Computed values

Q: What does r2SCAN+rVV10 give for the reaction Hf(OtBu)4 → C16H35HfO4* + H* (by C-H scission; Hf(OtBu)4 = tetrakis(tert-butoxo)hafnium) at a full inhibitor layer of pyridine (bound by pyridine → pyridine*; 2.5 per nm²) on clean Ru(0001) surface (surface cell area 1.57 nm²) (remark: not checked against measurements; the inhibitors move aside, over an unknown barrier)?
A: The transition-state energy (relative to the separated reactants) is 0.53 eV, the activation barrier (from the adsorbed state) is 1.76 eV, the shift of the transition-state energy by the inhibitor (inhibited less uninhibited surface, each at its best site) is 2.84 eV and the reaction energy (from the separated reactants to the adsorbed products) is -0.29 eV.

Task: estimate the r2SCAN+rVV10 result for the reaction [C2H3O2]* + MoOF4 → F* + [C2H3O2]MoOF3 at a full inhibitor layer of acetic acid (bound by AcOH + NH2* → C2H3O2* + NH3; 4.3 per nm²), less one molecule per cell, on a-Si3N4 slab terminated by NH2 (4.3 nm⁻²) and NH (4.3 nm⁻²) (surface cell area 1.16 nm²) (remark: not checked against measurements; from a constrained structure, not a true saddle; its edge-sharing tetrahedra may be unusually reactive; one patch of a glass that a learned potential made; the slab has a lower form).
Answer: transition-state energy (relative to the separated reactants) 0.51 eV and activation barrier (from the adsorbed state) 1.77 eV

Q: What does optB88-vdW//r2SCAN+rVV10 give for the reaction Hf(NMe2)4 → C8H23HfN4* + H* (by C-H scission; Hf(NMe2)4 = tetrakis(dimethylamido)hafnium) at a full inhibitor layer of ethanol (bound by EtOH → C2H5O* + ½ H2; 4.2 per nm²) on bare Pt(111) (1.67 nm² cell) (remark: not checked against measurements; from a constrained structure, not a true saddle; the reference layer relaxed to a lower form)?
A: The transition-state energy (relative to the separated reactants) is -0.82 eV and the shift of the transition-state energy by the inhibitor (inhibited less uninhibited surface, each at its best site) is 2.09 eV.

Q: What does optB88-vdW//r2SCAN+rVV10 give for the reaction O-[C3H9Si]* + Hf(MeCp)2Me2 → O-Hf(MeCp)2Me* + [C3H9Si]Me (Hf(MeCp)2Me2 = dimethylbis(methylcyclopentadienyl)hafnium) at a full inhibitor layer of (dimethylamino)trimethylsilane (bound by SiMe3(NMe2) + H* → SiC3H9* + C2H7N; 2.5 per nm²), less one molecule per cell, on amorphous HfO2 with 6.7 OH/nm² (surface cell area 1.19 nm²) (remark: not checked against measurements; a higher saddle may lie on the way; an unconfirmed saddle; one patch of a glass that a learned potential made)?
A: The transition-state energy (relative to the separated reactants) is 2.16 eV and the activation barrier (from the adsorbed state) is 3.49 eV.

Task: estimate the r2SCAN+rVV10 result for the reaction InCp → In* + C5H5* (InCp = (cyclopentadienyl)indium) on amorphous Al2O3 with 7.2 OH/nm² (surface cell area 1.11 nm²) (remark: this method missed its lab check on barriers; a higher saddle may lie on the way; one patch of a glass that a learned potential made; other bonds change too; the slab has a lower form).
Answer: transition-state energy (relative to the separated reactants) -0.08 eV

Q: What does rev-vdW-DF2//r2SCAN+rVV10 give for the reaction [C4H9O3P]H* + HfCl4 → [C4H9O3P]HfCl3* + HCl at a full inhibitor layer of butylphosphonic acid (bound by BuPO3H2 → PC4H10O3* + ½ H2; 5.9 per nm²), less one molecule per cell, on clean Mo(110) surface (surface cell area 1.54 nm²) (remark: not checked against measurements; a higher saddle may lie on the way; a lower path may exist; the reference layer relaxed to a lower form)?
A: The transition-state energy (relative to the separated reactants) is 2.16 eV and the activation barrier (from the adsorbed state) is 2.50 eV.

Q: What does PBE0-D3(BJ) on r2SCAN+rVV10 geometries give for the reaction Al-O + H2O → Al-OH + H-O of one molecule with one Al-O bond in vitreous HfAl2O5 (averaged over 2 representative bonds) (remark: barely checked against measurements; a learned potential made the glass; probably about 0.2 eV too low, to judge by coupled cluster on molecules; the search is unsure in glasses with a metal; many such bonds gave no path; the molecule may have easier ways to react; at some sites the attacked bond doesn't fully break; at some sites a higher saddle may lie on the way; at some sites it includes a lasting rearrangement of the glass)?
A: The transition-state energy (relative to the free gas and the empty glass) is 1.40 eV.

Task: estimate the r2SCAN+rVV10 result for the reaction [CH3S]* + HfCl4 → Cl* + [CH3S]HfCl3 at a full inhibitor layer of methanethiol (bound by MeSH → CH3S* + ½ H2; 8.1 per nm²) on clean W(110) surface (surface cell area 1.48 nm²) (remark: not checked against measurements; from a constrained structure, not a true saddle).
Answer: transition-state energy (relative to the separated reactants) 1.42 eV and activation barrier (from the adsorbed state) 1.88 eV

Task: estimate the HSE06-D3(BJ)//r2SCAN+rVV10 result for the reaction [C11H19O2]* + Ru(tmm)(CO)3 → [C11H19O2]Ru(tmm)(CO)2* + CO (Ru(tmm)(CO)3 = tricarbonyl(trimethylenemethane)ruthenium) at a full inhibitor layer of 2,2,6,6-tetramethyl-3,5-heptanedione (enol) (bound by Hthd + OH* → C11H19O2* + H2O; 1.4 per nm²), less one molecule per cell, on amorphous SiO2 with 4.1 OH per nm² (1.45 nm² cell) (remark: not checked against measurements; from a constrained structure, not a true saddle; one patch of a glass that a learned potential made; the slab has a lower form).
Answer: transition-state energy (relative to the separated reactants) 3.64 eV and activation barrier (from the adsorbed state) 4.48 eV

Q: What does rev-vdW-DF2//r2SCAN+rVV10 give for the reaction O-[C6H11]* + MoO2Cl2 → O-MoO2Cl* + [C6H11]Cl at a full inhibitor layer of 3-hexyne (bound by hexyne + H* → C6H11*; 2.7 per nm²), less one molecule per cell, on amorphous MoO3 with 4.1 OH per nm² (a model of molybdenum's native oxide) (1.46 nm² cell) (remark: not checked against measurements; an unconfirmed saddle; one patch of a glass that a learned potential made)?
A: The transition-state energy (relative to the separated reactants) is 1.49 eV and the activation barrier (from the adsorbed state) is 2.05 eV.

Q: What does r2SCAN on r2SCAN+rVV10 geometries give for the reaction Si-Si + HF → Si-F + H-Si of one molecule with one Si-Si bond in a-SiC:H with 42 at.% H (modeled as Si40C44H60) (single site chosen for a low-energy TS: bond length 2.47 Å, Si under attack bound to 3 C and 1 Si, departing Si bound to 3 C and 1 Si with angles of 101°, 110° and 119° to that bond) (remark: barely checked against measurements; the glass is a bond-switching model; other bonds change too; probably about 0.2 eV too low, to judge by coupled cluster on molecules)?
A: The transition-state energy (relative to the free gas and the empty glass) is 1.03 eV and the activation barrier (from the molecule's lowest state beside the bond) is 0.68 eV.

Task: estimate the r2SCAN on r2SCAN+rVV10 geometries result for the reaction Si-CH3 + HCl → Si-Cl + CH4 of one molecule with one Si-CH3 bond in organosilicate glass (SiCOH) with CH3/Si = 1 (Si22C22O33H66 model) (one representative site, d(Si–C) = 1.84 Å, attacked Si bound to 3 O + 1 C, leaving C to 3 H + 1 Si, ∠Si–C–X = 109°, 112°, 112°) (remark: barely checked against measurements; the glass is a bond-switching model; probably about 0.2 eV too low, to judge by coupled cluster on molecules).
Answer: transition-state energy (relative to the free gas and the empty glass) 1.84 eV and activation barrier (from the molecule's lowest state beside the bond) 2.12 eV

Q: What does r2SCAN+rVV10 give for the reaction Si-N + HF → Si-F + H-N of one molecule with one Si-N bond in hydrogenated amorphous silicon carbonitride (SiCN:H) with 39% H (modelled as Si36N22C28H54) (mean over 3 typical bonds) (remark: barely checked against measurements; the glass is a bond-switching model; probably about 0.2 eV too low, to judge by coupled cluster on molecules; at some sites the attacked bond doesn't fully break; at some sites a higher saddle may lie on the way)?
A: The transition-state energy (relative to the free gas and the empty glass) is 0.77 eV and the activation barrier (from the molecule's lowest state beside the bond) is 1.30 eV.

Task: estimate the PBE0-D3(BJ) on r2SCAN+rVV10 geometries result for the reaction Si-H + H2O → Si-OH + H2 of one molecule with one Si-H bond in hydrogenated amorphous silicon, with 10% H (modelled as H12Si108) (at one 1.5 Å bond picked for a low transition state, with the attacked Si bonded to H at 1.50, Si at 2.30, Si at 2.32 and Si at 2.32 Å, and the leaving H to 1 Si) (remark: barely checked against measurements; a learned potential made the glass; some cells of the glass have a lower form; probably about 0.2 eV too low, to judge by coupled cluster on molecules).
Answer: transition-state energy (relative to the free gas and the empty glass) 1.25 eV

Task: estimate the optB88-vdW//r2SCAN+rVV10 result for the reaction RuCp2 → C10H9Ru* + H* (by C-H scission, with the H going to the surface's N; RuCp2 = bis(cyclopentadienyl)ruthenium) at a full inhibitor layer of butanal (bound by butanal → C4H7O* + ½ H2; 5.6 per nm²), less one molecule per cell, on clean TiN(100) surface (surface cell area 1.78 nm²) (remark: not checked against measurements; a spectator ligand has slipped on or left its metal; an unconfirmed saddle).
Answer: transition-state energy (relative to the separated reactants) 2.60 eV, activation barrier (from the adsorbed state) 3.36 eV and shift of the transition-state energy by the inhibitor (inhibited less uninhibited surface, each at its best site) 2.29 eV

Task: estimate the optB88-vdW//r2SCAN+rVV10 result for the reaction Ru(EtCp)* + H2 → RuH(EtCp)* + H* (with that H on an atom that held the fragment) on a-TiO2 with chemisorbed Ru(EtCp) (OH: 4.1 nm⁻², bound through O, formed from Ru(EtCp)2 + O-H* with EtCpH released) (surface cell area 1.46 nm²) (remark: not checked against measurements; one patch of a glass that a learned potential made).
Answer: transition-state energy (relative to the separated reactants) 0.38 eV and reaction energy (from the separated reactants to the adsorbed products) -0.54 eV